At the HSE06 ΔSCF on r2SCAN+rVV10 geometries level, a C atom (in C2F3O2; bonded to 3 F and C) of reacted CF3COOH (split into C2F3O2 (on Si) and H (on O)) on dried non-crystalline SiO2 with strained, surface-exposed Si and free OH at an areal density of 1.4 nm⁻² (surface concentration Γ = 0.69 nm⁻²) (remark: its lab check passed, but had no case like this; one small patch, and a learned potential made the glass; the surface is metastable, as it has a lower form; other products may be lower) shows a BE(C 1s) relative to E_vac of the surface prior to adsorption (single-line experimental calibration) of 298.88 eV.